Simulation summary

Compound	Space group	System	Theory	Result	measured
TaCu₆Ni₂	#12	-	r²SCAN	E_f -0.01 eV/atom	-
gallium(III) telluride (Ga₂Te₃)	#109	constrained to the Al₂Te₃ lattice	GGA-PBEsol	effective mass of electrons 0.33 mₑ	unstrained Ga2Te3 (α, cubic, F-43m): electron mass = 0.39 m_e